Calculated properties

compound & case & functional & remark & closest Mo···F contact, Mo of the molecule to F of the surface [Å] & closest O···Al contact, O of the molecule to Al of the surface [Å] & Δz of the precursor's Mo from the undisturbed layer's top heavy atom, positive above it [Å] & net QTAIM (Bader) charge of the adsorbed species [e] \\
\hline
amorphous Al2O3 with 7.2 F per nm² & MoO2Cl2 adsorbed on a full inhibitor layer of aniline (bound by aniline → aniline*; 0.9 per nm²), 1.11 nm² cell & r2SCAN+rVV10 & one patch of a glass that a learned potential made; the slab has a lower form & 2.32 & 1.96 & -0.6 & -0.03 \\